PBE0-D3(BJ)//ωB97X-D3(BJ) predicts that the gas-phase dissociative ionization e⁻ + BBr3(NCMe) → BBr3⁺ + MeCN + 2 e⁻ (NCMe: acetonitrile) (remark: not checked against measurements) has a thermochemical threshold energy at 0 K of 10.75 eV. PBE0-D3(BJ)//ωB97X-D3(BJ) gives the reaction GaHF(g) + e⁻ → GaH(g) + F⁻(g) (remark: not checked against measurements) a thermochemical threshold energy at 0 K of 0.78 eV.